crystal; symmetry; case; method; zero-frequency IPA refractive index n(0) including spin–orbit interaction; static birefringence Δn (IPA, with SOC)
monoclinic Cl8 S3 Se1 Sn2 Zn4; #13; gap: HSE06, wavelength: 589, thickness: 500; r²SCAN with spin-orbit coupling, by independent particles and with the shift to HSE06's gap, at long wavelengths; 2.02; 0.027